Simulation summary

Calculations on orthorhombic Y2MoO5 (space group #62) with r2SCAN+U (on a learned potential's structures, which DFT didn't relax again where its forces were small, with any size correction from that potential's own relaxations) (remark: here with no correction for the supercell's size) yield an activation energy for oxygen migration by the vacancy mechanism along the most favourable path of 0.73 eV.